At the v2-sregTM level, intermetallic CaRhPtGa2 [P4/nmm] shows a calculated bandgap of 0.0 eV.

According to r2SCAN, antimony on the carbon site in CuBC4N4 [P-43m] (1 out of 16) has a calculated largest energy gap near the Fermi level of 1.147 eV and a calculated energy separation between the highest filled and lowest empty states of 0.736 eV.

At the HSE06 level, intermetallic Hf5TaFe4 [P4/mmm] shows an average DOS within approximately ±0.2 eV of the Fermi level of 0.314 states/eV per atom.

At the PBEsol level, the (010) surface of Cs2Li3At5 [C2/m] (9.6 Å film) shows a surface energy γ of 0.1 J m⁻².